Simulation summary

LDA gives a (110) slab of PbSe (about 9 Å thick) an electron affinity of 4.04 eV.
PBEsol gives AlInSc2O6 (space group Cm) a volume of 11.1 Å³/atom.
HSE06@PBE gives a two-dimensional (2D) nanosheet of InSbSTe₂ (space group R3m) (2 layers) (remark: doubtful) an ionization energy of 5.99 eV.
PBE+D3 predicts that a sheet of AgCuI2 (space group P21/m) (1 layer) has an ionization energy of 5.00 eV.
r2SCAN predicts that a neutral Rb vacancy (next to 4 F and 2 H) in Rb3KH2F2 (space group I4/mmm) (32-atom cell) has a mean outward shift of the defect site's first shell of neighbours of 0.162 Å and a largest shift of a host atom of 0.239 Å.
PET-OMat-S+D3(BJ) (machine-learned potential) predicts that InOBr (space group Pmmn) has a volume of 21.7 Å³/atom.
PBEsol gives a neutral S vacancy (next to 3 Mg and 3 Pb) in Mg2Pb2SSe3 (space group P1) (32-atom cell) a theoretical widest gap near the Fermi level of 0.300 eV and a theoretical gap between filled and empty levels of 0.300 eV.
optB88-vdW predicts that a (001) slab of zabuyelite (Li₂CO₃) (11.2 Å film) has an ionization energy of 6.52 eV.
PBEsol predicts that the neutral Ti vacancy (site 1 of 3) in Ti₃MoAl₈ (space group Imm2) (24-atom cell, from the pure elements) has a defect formation energy of 2.00 eV.
LAK gives a (11-20) slab of ordered Cd₀.₅Hg₀.₅Te (space group P3m1) (4.6 Å film) an electron affinity of 3.38 eV.
PET-MAD-S 1.6 (machine-learned potential) gives Mg₅In₂ (space group C2/m) (remark: doubtful) a volume of 22.9 Å³/atom.
WC gives a (001) slab of MnP-type NiSi (8.4 Å film) a density of states within about 0.2 eV of the Fermi level of 0.471 states/eV per atom.